Simulation summary

Calculations on the reaction HfH2* + F* + H2(g) → HfH3* + HF(g) at a top Hf atom (originally bonded to 6 F; already out on the surface, 6.3 Å from its lattice site) on fluorine-terminated m-HfO$_2$(-111) with a F surface density of 18.3 nm⁻² (in a rebuilt form of the surface, 1.31 nm² cell) with r2SCAN+rVV10 (remark: not checked against measurements; includes a rearrangement of the surface; the surface has many rebuilt forms, and lower ones may exist; the surface is metastable, as it has a lower form) yield a ΔE of ligand uptake of 1.79 eV.